{"compound": "hexagonal Ca1 Sn1 Zn1 (10-10) surface", "space_group": "P63mc", "system": "d_slab = 16.0 Å", "method": "HSE06", "work function Φ [eV]": 4.16}
{"compound": "tetragonal As2 In7 P2 Sb3", "space_group": "I-4m2", "system": "neutral point defect Va_Sb (site 2 of 2), 28-atom supercell", "method": "HSE06", "computed HOMO-LUMO gap [eV]": 0.000}